Calculated properties

Crystal	Space group	Case	Method	Result
spinel zinc gallate	-	-	DFT-PBEsol	magnetic moment per atom 0.00 μB per atom
Nd2O2Se	P-3m1	-	DFT-r2SCAN	high-frequency dielectric constant 5.20; lowest zone-center optical phonon frequency 106 1/cm; maximum zone-center phonon frequency with LO-TO splitting 535 1/cm
CaCr₂O₄ (calcium chromite)	Pnma	-	DFT-r2SCAN	rigidity modulus 114 GPa; Young's modulus E 287 GPa
VAl	P4/mmm	(110) surface	DFT-r2SCAN	WF 4.36 eV
SnBi₂Te₄	R-3m	-	r2SCAN+rVV10	κL,c(300 K) from DFT (r2SCAN) + phonon BTE 0.59 W/mK; κ-weighted median phonon MFP (r2SCAN, BTE, 300 K) 14.1 nm; direction-averaged phonon thermal conductivity of the isotopically pure crystal at 300 K from the Boltzmann transport equation with r2SCAN 1.17 W/mK; four-phonon scattering fraction for heat-carrying modes at 300 K from the Boltzmann transport equation with r2SCAN 10.0 %
CrSc₃C₄	Immm	-	r2SCAN+rVV10	maximum magnetic moment on an individual atom 2.24 Bohr magnetons; μ0M 0.00 T; abs((N_↑ − N_↓)/(N_↑ + N_↓)) at EF 0.00 %; energetic preference for ferromagnetism over the lowest-lying alternative ordering -267 meV per magnetic atom
NaTl-type LiCd	Fd-3m	-	DFT-r2SCAN	atomic volume 18.6 Å³/atom
V4SiC3	P63/mmc	(10-12) surface	DFT-r2SCAN	surface energy per unit area 1.95 J m-2